Calculated properties

At the HSE06 on r2SCAN geometries level, a Zn atom (bonded to 3 O; 3.46 Å from the defect) at an O vacancy holding two H (charge +2; as one H on metal and a hydroxyl; the missing O was bonded to 1 In, 1 Ga and 2 Zn; nearest metals In at 2.0 Å, Zn at 2.2 Å, Zn at 2.4 Å, Ga at 2.6 Å and Zn at 3.5 Å) in amorphous oxide with a metal composition of In:Ga:Zn = 1:1:2 (remark: such values missed their lab check; a learned potential made the glass; includes a lasting rearrangement of the glass) shows a ⁶⁷Zn quadrupolar coupling constant C_Q of 51.1 MHz.
At the r²SCAN level, the 12 O atoms (those within 4 Å of the defect) at an O vacancy (charge +2; the missing O was bonded to 2 In, 1 Ga and 1 Zn; nearest metals In at 2.3 Å, In at 2.3 Å, Zn at 2.5 Å, Ga at 2.9 Å and In at 3.3 Å) in amorphous oxide with a metal composition of In:Ga:Zn = 5:1:3 (remark: not checked against measurements; a learned potential made the glass; the structure isn't a minimum in HSE06; includes a lasting rearrangement of the glass; without the cell's charged background, about 0.2 eV higher per unit of positive charge) shows a mean initial-state chemical shift in O 1s binding energy with respect to the same sites in the defect-free host of 0.09 eV.
At the r2SCAN-D4//ωB97X-D3(BJ) level, the gas-phase dissociative ionization e⁻ + GeMe3(NHtBu) → GeMe3 + NHtBu⁺ (rearranged) + 2 e⁻ (remark: not checked against measurements) shows a minimum energy thermochemically required for the reaction at 0 K of 8.28 eV.
According to rev-vdW-DF2//r2SCAN+rVV10, the reaction Hf* + 4 F* + 2 CH4(g) → Hf vacancy + HfF2(CH3)2(g) + 2 HF(g) at a top Hf atom (originally bonded to 5 F and 1 O) on amorphous HfO2 with 6.7 F per nm² (1.19 nm² cell) (remark: r2SCAN+rVV10 missed its lab check on which materials etch; one patch of a glass that a learned potential made; the surface is metastable, as it has a lower form) has a ΔE_rxn per atom removed (overall reaction) of 7.98 eV.
At the r2SCAN-D4//ωB97X-D3(BJ) level, the gas-phase EI fragmentation pathway MgF(NH2) + e⁻ → [MgF]⁺ + NH2 + 2e⁻ (remark: not checked against measurements) shows a minimum energy thermochemically required for the reaction at 0 K of 11.18 eV.
At the r2SCAN+rVV10 level, gallium-doped wurtzite Al0.67Sc0.33N (16.7% of cation sites) (single-domain (0001) epitaxial film, 0% biaxial strain, alloy modeled by one Al24Sc16Ga8N48 SQS) shows a piezoelectric tensor component e33 at fixed internal coordinates of -0.61 C/m², an ionic contribution to the piezoelectric coefficient e33 of 2.94 C/m² and a frozen-ion elastic constant C33 of 364 GPa.
According to ωB97M-V//ωB97X-D3(BJ), gaseous NHMe⁺ (rearranged, cation of: methylaminyl radical) has a ground-state 2S + 1 value of 1.
According to HSE, the N_O defect in a-In-Ga-Zn-O with a cation ratio of In:Ga:Zn = 3:1:1 (on a fourfold-coordinated O site with Zn (2.00, 2.06 Å) and In (2.12, 2.21 Å) neighbors in the defect-free host) (remark: a learned potential made the glass; not checked against measurements, and a related check on crystals missed; one site in one model) has a (+/-) transition level above the valence band of 1.56 eV.
According to RPBE//PBE0-D3(BJ), the gas-phase reaction NH3 → NH2 + H (remark: not checked against measurements) has a ΔH_298K of reaction of 425.1 kJ mol⁻¹.
According to r2SCAN + T-matrix and Boltzmann transport, a vacancy on N's site in β-Si3N4 (P63/m) (6h N site, charge +1, no free-carrier scattering, averaged over directions) (remark: this method missed its lab check on dopants that give free carriers; the defect's scattering is probably a little low; this method makes the pure crystal's conductivity far too high; a defect's relative effect may be much too large; a lower structure may have been missed; this charge state may not be the stable one) has a concentration of defects at which the phonon thermal conductivity at 300 K falls by 10% of 4.3e+18 cm^-3 and a concentration of defects at which the phonon thermal conductivity at 300 K falls by 50% of 6.7e+19 cm^-3.
According to r²SCAN, the 12 O atoms (those within 4 Å of the defect) at an O vacancy (charge 0; the missing O was bonded to 3 In and 1 Zn; nearest metals In at 1.8 Å, Zn at 1.8 Å, In at 2.5 Å, In at 3.1 Å and Zn at 3.6 Å) in amorphous oxide with a metal composition of In:Ga:Zn = 4:2:3 (remark: not checked against measurements; a learned potential made the glass) has a mean initial-state chemical shift in O 1s binding energy with respect to the same sites in the defect-free host of 0.08 eV.
According to rev-vdW-DF2, WO2Cl2* + Zn* -> WO2Cl* + ZnCl* on W (110) (remark: this method puts whole depositions too far uphill; a pose with a barely broken bond is lower) has a ΔE of reaction with adsorbates at infinite separation of -0.15 eV.